1. underdense amorphous InGaZnO4 of density 5.53 g/cm³, O atom (bonded to 2 In, 1 Ga and 1 Zn; 3.53 Å from the defect) at an O vacancy holding one H (charge -1; as H on metal; the missing O was bonded to 2 In and 1 Ga; nearest metals In at 1.4 Å, In at 2.1 Å, Ga at 2.7 Å, Ga at 3.2 Å and Zn at 3.2 Å): LAK on r2SCAN geometries (remark: such values missed their lab check; a learned potential made the glass; it may ionize in a larger cell; metals trap two of the electrons, and in HSE06 such forms are almost never as stable as charge +1) NQCC C_Q for ¹⁷O -2.81 MHz
2. amorphous indium gallium zinc oxide with an atomic ratio of In:Ga:Zn = 4:1:1, O atom (bonded to 3 In and 1 Zn at 2.11 to 2.42 Å), quenched sample no. 4, free of defects: DFT (r2SCAN) (remark: such values missed their lab check; a learned potential made the glass) NQCC C_Q for ¹⁷O 4.49 MHz, quadrupolar asymmetry 0.23
3. amorphous indium gallium zinc oxide with an atomic ratio of In:Ga:Zn = 1:3:6, O atom (bonded to 1 Ga and 3 Zn; to 1 In, 1 Ga and 2 Zn without the defect; 3.60 Å from the defect) at interstitial H (charge -1; as a hydroxyl; nearest metals Zn at 2.4 Å, Zn at 2.5 Å, Zn at 2.6 Å, Ga at 2.6 Å and Zn at 3.0 Å): DFT (r2SCAN) (remark: such values missed their lab check; a learned potential made the glass; metals trap two of the electrons, and in HSE06 such forms are almost never as stable as charge +1; includes a lasting rearrangement of the glass) NQCC C_Q for ¹⁷O 1.34 MHz, quadrupolar asymmetry 0.37
4. amorphous indium gallium zinc oxide with an atomic ratio of In:Ga:Zn = 3:1:2, O atom (bonded to 3 In and 1 Zn; 3.92 Å from the defect) at interstitial H (charge +1; as a hydroxyl; nearest metals Zn at 2.4 Å, In at 2.5 Å, In at 2.7 Å, Ga at 3.0 Å and In at 3.0 Å): DFT (r2SCAN) (remark: such values missed their lab check; a learned potential made the glass) NQCC C_Q for ¹⁷O -2.59 MHz, quadrupolar asymmetry 0.42
5. a-InZnO (In:Zn = 5:1), O atom (bonded to 3 In and 1 Zn; 2.80 Å from the defect) at an O vacancy (charge +2; the missing O was bonded to 4 In; nearest metals In at 2.1 Å, In at 2.2 Å, In at 2.4 Å, In at 2.8 Å and In at 3.6 Å): HSE06 on r2SCAN geometries (remark: such values missed their lab check; a learned potential made the glass) NQCC C_Q for ¹⁷O 5.21 MHz
6. amorphous indium gallium zinc oxide with an atomic ratio of In:Ga:Zn = 10:1:1, O atom (bonded to 3 In and 1 Ga; 3.69 Å from the defect) at an O vacancy (charge 0; the missing O was bonded to 2 In and 1 Ga; nearest metals In at 1.7 Å, In at 1.8 Å, Ga at 2.2 Å, In at 3.6 Å and Zn at 3.8 Å): HSE06 on r2SCAN geometries (remark: such values missed their lab check; a learned potential made the glass; it may ionize in a larger cell) NQCC C_Q for ¹⁷O -2.13 MHz
7. amorphous indium gallium zinc oxide with an atomic ratio of In:Ga:Zn = 2:1:2, O atom (bonded to 1 In, 1 Ga and 1 Zn; 2.89 Å from the defect) at an O vacancy (charge 0; the missing O was bonded to 1 In, 1 Ga and 1 Zn; nearest metals Zn at 1.7 Å, In at 1.8 Å, Ga at 2.4 Å, Zn at 2.9 Å and In at 3.2 Å): DFT (r2SCAN) (remark: such values missed their lab check; a learned potential made the glass) NQCC C_Q for ¹⁷O 4.67 MHz, quadrupolar asymmetry 0.56
8. amorphous indium gallium zinc oxide with an atomic ratio of In:Ga:Zn = 2:1:1, O atom (bonded to 3 In and 1 Zn; 3.42 Å from the defect) at an O vacancy holding one H (charge +1; as H on metal; the missing O was bonded to 4 In; nearest metals In at 2.0 Å, In at 2.3 Å, In at 2.5 Å, In at 2.7 Å and In at 3.6 Å): DFT (r2SCAN) (remark: such values missed their lab check; a learned potential made the glass) NQCC C_Q for ¹⁷O -3.97 MHz, quadrupolar asymmetry 0.41
9. amorphous indium gallium zinc oxide with an atomic ratio of In:Ga:Zn = 1:1:4, O atom (bonded to 1 In and 3 Zn; 3.89 Å from the defect) at an O vacancy (charge +2; the missing O was bonded to 1 In, 1 Ga and 1 Zn; nearest metals In at 2.3 Å, Zn at 2.5 Å, Ga at 2.7 Å, In at 3.4 Å and In at 3.5 Å): DFT (r2SCAN) (remark: such values missed their lab check; a learned potential made the glass) NQCC C_Q for ¹⁷O -2.64 MHz, quadrupolar asymmetry 0.68
10. a-InGaO (In:Ga = 1:5), O atom (bonded to 2 In and 2 Ga at 1.90 to 2.54 Å), quenched sample no. 1, free of defects: r2SCAN with semicore states (remark: such values missed their lab check; a learned potential made the glass) NQCC C_Q for ¹⁷O 3.99 MHz
11. In2O3 in the amorphous state, O atom (bonded to 4 In at 2.07 to 2.33 Å), quenched sample no. 4, free of defects: DFT (r2SCAN) (remark: such values missed their lab check; a learned potential made the glass) NQCC C_Q for ¹⁷O 1.49 MHz, quadrupolar asymmetry 0.89
12. amorphous In-Zn oxide (In:Zn = 2:1), O atom (bonded to 4 In at 2.12 to 2.24 Å), defect-free, quenched sample 2: LAK on r2SCAN geometries (remark: such values missed their lab check; a learned potential made the glass) NQCC C_Q for ¹⁷O -1.94 MHz
13. amorphous indium gallium zinc oxide with an atomic ratio of In:Ga:Zn = 3:2:1, O atom (bonded to 2 Ga and 1 Zn; 3.27 Å from the defect) at an O vacancy (charge 0; the missing O was bonded to 2 In, 1 Ga and 1 Zn; nearest metals Zn at 1.7 Å, Ga at 1.7 Å, In at 2.6 Å, In at 3.0 Å and In at 3.7 Å): LAK on r2SCAN geometries (remark: such values missed their lab check; a learned potential made the glass) NQCC C_Q for ¹⁷O 4.19 MHz
14. amorphous Ga-Zn oxide (Ga:Zn = 5:1), O atom (neighbours Ga at 1.82 Å (which has 4 O), Ga at 1.91 Å (4 O), Ga at 2.06 Å (6 O); 2.67 Å from the defect) at an O vacancy (charge 0; the missing O was bonded to 3 Ga; nearest metals Ga at 1.6 Å, Ga at 1.6 Å, Ga at 2.3 Å, Ga at 3.3 Å and Ga at 3.7 Å): DFT (r2SCAN) (remark: such values missed their lab check; a learned potential made the glass) NQCC C_Q for ¹⁷O 5.43 MHz, quadrupolar asymmetry 0.37
15. a-GaZnO (Ga:Zn = 1:1), O atom (bonded to 1 Ga and 2 Zn; 2.60 Å from the defect) at an O vacancy holding one H (charge -1; as H on metal; the missing O was bonded to 2 Ga and 2 Zn; nearest metals Ga at 1.5 Å, Ga at 1.6 Å, Zn at 1.9 Å, Zn at 2.4 Å and Zn at 2.9 Å): HSE06 on r2SCAN geometries (remark: such values missed their lab check; a learned potential made the glass; metals trap two of the electrons, and in HSE06 such forms are almost never as stable as charge +1) NQCC C_Q for ¹⁷O 5.30 MHz
16. a-InZnO (In:Zn = 1:3), O atom (bonded to 4 Zn; 3.17 Å from the defect) at interstitial H (charge -1; as a hydroxyl; nearest metals In at 2.3 Å, Zn at 2.4 Å, Zn at 2.6 Å, In at 2.7 Å and Zn at 2.7 Å): LAK on r2SCAN geometries (remark: such values missed their lab check; a learned potential made the glass; it may ionize in a larger cell; metals trap two of the electrons, and in HSE06 such forms are almost never as stable as charge +1) NQCC C_Q for ¹⁷O -1.34 MHz